nickeline (nickel arsenide) [#194] was studied in r2SCAN, where its density of states within about 0.4 eV of the Fermi level equals 0.511 states/eV per atom. Ca4MgTe5(11-20) [#166] (4.4-Å-thick slab) was studied in r2SCAN, where its calculated smallest direct gap equals 2.683 eV. Within LDA, Hf6InN(11-20) [#148] (12.6-Å-thick slab) (remark: doubtful: it includes the strain energy of another functional's geometry) is found to have a surface energy of 2.12 J/m2. Within PBEsol, vacancy-ordered double perovskite Rb2ZrCl6 [Fm-3m] is found to have a calculated band gap of 3.54 eV. Within HSE06, the (001) surface of CuPSe [Pnma] (5.4 Å film) is found to have a calculated band gap of 0.00 eV. Within r2SCAN, Sn incorporated on the Cr sublattice (SnCr) (12-fold site) in LaCrOSe2 [#12] (substituted fraction x = 1/6) is found to have a density of states within about 0.4 eV of the Fermi level of 0.117 states/eV per atom, a spin polarisation near the Fermi level of 17.38 %, a net spin moment of the cell of 14.74 μB and a largest spin moment on one atom of 3.139 μB. Sb substituting for P (site 2 of 3) in Y2RuNi3P4 [P-4m2] (1 in 16) was studied in PBEsol, where its substitution energy equals 2.25 eV. RhPdAgIn(110) [#216] (4.5-Å-thick slab) was studied in MACE-MPA-0 (machine-learned potential), where its surface energy equals 1.00 J/m2. Within HSE06, Au incorporated on the Pt sublattice (AuPt) in SrMg2Pt [#160] (substituted fraction x = 1/8) is found to have a substitution energy of 0.76 eV. SrV2O5 [#11] was studied in HSE06 (remark: doubtful), where its calculated widest gap near the Fermi level equals 3.348 eV. Sc5Co2Te [#69] was studied in r2SCAN, where its density of states within about 0.4 eV of the Fermi level equals 0.875 states/eV per atom. sigma-nickel pyrophosphate(010) [#14] (14.7-Å-thick slab) was studied in r2SCAN (remark: not the ground state), where its surface energy equals 0.75 J/m2. Within PBEsol, Al incorporated on the In sublattice (AlIn) in Cu3Au-type Ni3In (substituted fraction x = 1/8) is found to have a density of states within about 0.4 eV of the Fermi level of 1.111 states/eV per atom, a spin polarisation near the Fermi level of -27.57 %, a net spin moment of the cell of 5.675 μB and a largest spin moment on one atom of 0.279 μB. Ir3InAl2(110) [#123] (10.5-Å-thick slab) was studied in MS1, where its work function equals 4.97 eV. Hf substituting for Zr in Zr2Ti3Ir [R-3m] (1 in 8) was studied in PBEsol, where its substitution energy equals 0.06 eV. Within PBEsol, Zr substituting for Nb (site 2 of 2) in Ti3Nb2Al2C3 [R3m] (16.7% Zr) is found to have a density of states within about 0.4 eV of the Fermi level of 0.353 states/eV per atom.